First-principles data

With HSE06 with spin-orbit coupling where it matters, at 300 K, we obtain for InGeSe in R-3m, #166 a conduction-band DOS effective mass from HSE06 of 0.08 m_0.
Calculations on stannite Cu2HgGeTe4 in I-42m with HSE06 with spin-orbit coupling where it matters, at 300 K yield a conduction-band DOS effective mass from HSE06 of 0.19 m_0.
With HSE06 with spin-orbit coupling where it matters, at 300 K, we obtain for the silver beryllium tin selenide Ag2BeSnSe4 in I-42m, #121 a conduction-band DOS effective mass from HSE06 of 0.14 m_0.
With HSE06, we obtain for 3R-GaAgO2 a conduction-band DOS effective mass from HSE06 of 0.38 m_0, a HSE06 conduction-band complexity factor of 1.1, a minimum eigenvalue of the electron effective mass tensor at the HSE06 level of 0.25 m_0, a HSE06 electron effective mass along the heaviest direction of 0.49 m_0, an assured n-type complexity factor calculated with the HSE06 hybrid functional of 1.1 and an assured DOS mass md* for electrons from HSE06 of 0.38 m_0.